Calculated properties

Na3(N3)2F (Immm) / DFT-HSE06 / electronic dielectric constant 2.20 / lowest Γ-point optical vibrational wavenumber -63 cm-1 / highest phonon frequency at Γ with the non-analytical term correction 2332 cm-1